| crystal | space group | theory | remark | result |
|---|---|---|---|---|
| ScIr3B2 | P6/mmm | r2SCAN, for the best-conducting or the mean polarisation | above a zero of ε1 at 0.73 eV that is too damped to count | energy of the lowest-lying plasmon mode for the most conducting or the mean polarization 11.00 eV |
| AlHf2N3 | R3m | r2SCAN+rVV10 | - | volume 11.4 Å^3/atom |
| Rh2IrZnAl2 | P-3m1 | phonons alone in PBEsol, at 300 K | - | electron mean free path at 300 K 55.1 nm |
| Hg3TiMoO2F8 | P1 | an independent-particle absorption spectrum (r2SCAN, shifted to HSE06's gap) | - | refractive-index anisotropy at 589 nm 0.672; real part of the complex refractive index at 589 nm 2.08; computed absorption onset offset E_onset − Eg 0.11 eV |
| LiLa2SbO6 | R-3 | a learned potential, harmonic, on a structure that the potential relaxed and DFT didn't | - | lowest Γ-point optical phonon frequency from a machine-learned potential (negative if imaginary) 10 cm-1; ω_max(Γ) (MLIP, no LO-TO splitting) 708 cm-1; lowest cell-doubling zone-boundary phonon frequency (MLIP, imaginary modes shown as negative) 51 cm-1; imaginary soft-mode frequency from an ML potential (most negative value, 0 if none) 0 cm-1; MLIP maximum phonon frequency 711 cm-1; MLIP-predicted mean phonon wavenumber 336 cm-1 |
| ThRhBi | P63mc | r2SCAN+rVV10 | - | calculated density 12.13 g/cc; energy above the convex hull of competing phases 124 meV atom⁻¹; cohesive energy 5.74 eV per atom |
| BaZnSnS4 | I-4 | r2SCAN, averaged at 300 K | - | mean hole effective mass mh* 1.79 m_0 |
| LuCo4B4 | P42/n | r²SCAN | - | formation enthalpy -0.44 eV per atom |
| NiO | Fm-3m | derived from harmonic phonons (r2SCAN, with PBE+U's Born charges) | - | harmonic vibrational heat capacity per unit volume at 298 K calculated with r2SCAN 3.74 MJ/(m³·K) |
| NaCaI3 | R3c | r2SCAN+rVV10 | - | magnetic moment 0.00 μB/atom |
| PtGeTe | P213 | r2SCAN+rVV10 | - | formation enthalpy -0.48 eV per atom |
| Li8CeO6 | R-3 | r²SCAN | - | energy separation to the next conduction band at the CBM 0.31 eV; hole density-of-states effective mass 8.70 m_0; lowest hole effective mass in any crystal direction 2.54 m_0; highest hole effective mass in any crystal direction 2.98 m_0; splitting between the top two valence bands at the VBM 0.24 eV; smallest vertical gap to the next band up among states near the conduction band edge 0.21 eV |